DFT results

* CH2OH adsorbed on the Rh(111) surface precovered with 11.9 × 10^14 O atoms/cm², 1.01 nm² of surface per periodic cell: rev-vdW-DF2 (remark: the layer rearranges into a higher form than its reference, and a lower one may exist) net adsorbate charge (Bader partitioning of the electron density) 0.19 e, Δφ on adsorption -0.50 eV, highest adsorbate normal-mode frequency (harmonic approximation) 3489 1/cm
* Cl2 adsorbed on germanium (100)-(2×1) with one OH and one H on every dimer, the OH groups lined up on the same side of the row, not dissociated, surface concentration 0.78E14 cm-2: r²SCAN+rVV10 (remark: at best metastable, as a reacted form is lower in r2SCAN+rVV10) Bader net charge on the adsorbed molecule or its fragments -0.12 e, adsorption-induced vacuum level shift 0.23 eV
* CH2 adsorbed on Si-terminated MnP-type RhSi(011) (axes b < a < c) precovered with 15.2 Si per nm², 1.58 nm² cell: rev-vdW-DF2 (remark: an adsorbed state may be short-lived) net adsorbate charge (Bader partitioning of the electron density) -1.21 e, Δφ on adsorption -0.15 eV, highest adsorbate normal-mode frequency (harmonic approximation) 3008 1/cm
* SiH2Cl2 adsorbed on β-Si3N4(0001) with 6.0 Si-H and 6.0 NH per nm², coverage 0.67 per nm², intact: r²SCAN+rVV10 Bader net charge on the adsorbed molecule or its fragments -0.02 e, adsorption-induced vacuum level shift 0.24 eV
* adsorbed SiF2CH3 on Si–Ti-terminated C54-TiSi2(131) (lattice constants ordered a < b < c): rev-vdW-DF2 net adsorbate charge (Bader partitioning of the electron density) -0.47 e, work-function difference between the surface with and without the adsorbate, one adsorbate per 1.11 nm² 0.11 eV, highest adsorbate normal-mode frequency (harmonic approximation) 3034 1/cm
* Al(CH3)2Cl adsorbed on Al/Sc-terminated Al3Sc(111) precovered with 2.5 (MeCp) per nm², 2.03 nm² cell: rev-vdW-DF2 (remark: the surface itself rearranges; the layer rearranges into a higher form than its reference, and a lower one may exist; may include a further rebuilding of the surface) net adsorbate charge (Bader partitioning of the electron density) -0.50 e, Δφ on adsorption 0.15 eV, highest adsorbate normal-mode frequency (harmonic approximation) 3035 1/cm
* HCN adsorbed on the mixed aluminum/cobalt-terminated (110) face of CoAl already covered with 3.3 AlCl species per square nanometer, 0.91 nm² of surface per periodic cell: rev-vdW-DF2 net adsorbate charge (Bader partitioning of the electron density) -1.36 e, Δφ on adsorption -0.17 eV, highest adsorbate normal-mode frequency (harmonic approximation) 2976 1/cm
* Cu(CH3C(O)CHC(CH2)O)(P(CH3)3) adsorbed on Al/Cu-terminated η2-CuAl(001) (axes b < c < a): rev-vdW-DF2 (remark: a bond is so stretched that an adsorbate may be little more than its pieces) net adsorbate charge (Bader partitioning of the electron density) -1.84 e, work-function difference between the surface with and without the adsorbate, one adsorbate per 1.48 nm² -0.95 eV, highest adsorbate normal-mode frequency (harmonic approximation) 3093 1/cm